Calculated properties

At the hybrid DFT (HSE06) level, Os2VSi (Fm-3m) shows a computed energy gap of 0.0 eV.